{"compound": "(101)-oriented alpha-cristobalite SiO2 with 4.9 Q3 Si-OH surface sites per nm²", "system": "band of the antisymmetric Si-O stretch of O bonded to two Si (one mode per cell) at the reacting site before the step O-SiMe3* + GaMe3 → O-GaMe2* + SiMe4 (earlier: SiMe3(NMe2) binds at O-H and loses NMe2 as HNMe2), 1.6 nm² cell", "method": "DFT-PBEsol", "average length of the bonds undergoing the stretching vibration [Å]": 1.637}
{"compound": "columbium (Nb)", "space_group": "Im-3m, #229", "system": "Zn at an interstitial site", "method": "PBEsol on r2SCAN geometries", "remark": "not checked against measurements", "heat of solution of Zn from bulk zinc [eV]": 3.18}